First-principles data

With ωB97X-D3(BJ), we obtain for the reactant complex of the gas-phase ligand exchange Rh(hfac)(CO)2 + AlH(CH3)2 → RhH(CO)2 + Al(hfac)(CH3)2 (singlet; hfac: hexafluoroacetylacetonate) an Al–O distance (bond formed in the reaction) of 1.85 Å and a Mayer bond order of the new Al–O bond made by the reaction of 0.63.